Simulation summary

KAt (Fm-3m) / r2SCAN meta-GGA / enthalpy of formation -1.73 eV atom⁻¹
Y₂PbSi (Amm2) / r2SCAN meta-GGA / enthalpy of formation -0.71 eV atom⁻¹
SrPbH₆ (R3̄) / PBEsol+D3(BJ) (remark: doubtful: it includes the strain energy of another functional's geometry) / enthalpy of formation 0.12 eV atom⁻¹
LaPdPb (P6̄m2) / RPA@r2SCAN / enthalpy of formation -0.77 eV atom⁻¹